First-principles data

crystal & space group & case & theory & remark & total magnetic moment per atom [Bohr magnetons per atom] \\
\hline
HfMn$_3$Fe$_3$SiGe$_5$ & P2 & ε$_{biax}$ = +1.6% in the (100) plane & vdW-DF-cx & - & 0.74 \\
Pb2FeCoO6 & Fm-3m & at 8 GPa & vdW-DF-cx & - & 0.44 \\
FeCoPd & P3m1 & uniaxially strained by +2% along [0001] & RPBE & - & 1.59 \\
Ag$_3$Fe$_3$CrO$_8$ & C2/m & - & r2SCAN & - & 0.12 \\
perovskite RbMnF$_3$ & - & - & r2SCAN & not the ground state & 1.00 \\
BaCuB$_2$O$_5$ & C2 & - & PBE+D3 & - & 0.11 \\
Co$_4$Cr$_4$Ge$_7$ & I4/mmm & - & PBE & - & 0.73 \\
RhCo & P$\bar{6}$m2 & +3% biaxial (0001) strain at constant perpendicular cell length & PBE & - & 1.24 \\